Computed values

- As1 Cu3 S4 (I-42m), lead substitutional on arsenic (PbAs), substitution level 1/4: TM (remark: doubtful: it includes the strain energy of another functional's geometry) substitution energy E$_{sub}$ 0.02 eV
- Pb7 S2 Se3 Te2 (P-1), oxygen substitutional on selenium (OSe) (site 1 of 2), substitution level 1/6: BEEF-vdW (remark: doubtful: it includes the strain energy of another functional's geometry) substitution energy E$_{sub}$ -0.49 eV
- Al1 Ca2 Zn7 (P-4m2), scandium substitutional on calcium (ScCa), substitution level 1/8: DFT-HSE06 substitution energy E$_{sub}$ 0.09 eV
- NiAs-type TiS, magnesium substitutional on titanium (MgTi), substitution level 1/18: DFT-HSE06 (remark: doubtful: it includes the strain energy of another functional's geometry) substitution energy E$_{sub}$ 1.31 eV
- Au1 Hf1 In1 (F-43m), cadmium substitutional on gold (CdAu), substitution level 1/16: DFT-PBEsol (remark: doubtful) substitution energy E$_{sub}$ 2.10 eV
- Pd5 Si1 Y1 (P4/mmm), copper substitutional on palladium (CuPd) (12-fold site), substitution level 1/20: DFT-PBEsol substitution energy E$_{sub}$ 1.08 eV
- Cu1 Pt1 Zn3 (C2/c), gold substitutional on copper (AuCu), substitution level 1/6: r2SCAN+SOC (remark: doubtful: it includes the strain energy of another functional's geometry) substitution energy E$_{sub}$ -0.08 eV
- As2Se3 (C2/m), C substituting for As (3-fold site), 1 in 12: DFT-r2SCAN (remark: doubtful: it includes the strain energy of another functional's geometry) substitution energy E$_{sub}$ 3.09 eV
- ordered BeZnS$_{0.5}$Te$_{1.5}$ (P-4m2), indium substitutional on beryllium (InBe), substitution level 1/8: DFT (LDA) (remark: doubtful: it includes the strain energy of another functional's geometry) substitution energy E$_{sub}$ 1.13 eV
- Cu2 Ga1 Mn1 (P4/mmm), lead substitutional on gallium (PbGa), substitution level 1/8: DFT-r2SCAN substitution energy E$_{sub}$ 1.58 eV
- Bi1 Sc1 Zr1 (I4/mmm), niobium substitutional on zirconium (NbZr), substitution level 1/10: DFT-HSE06 substitution energy E$_{sub}$ 0.35 eV
- β-TaNO, arsenic substitutional on nitrogen (AsN), substitution level 1/16: DFT-PBEsol (remark: doubtful: the cell isn't fully relaxed) substitution energy E$_{sub}$ 5.84 eV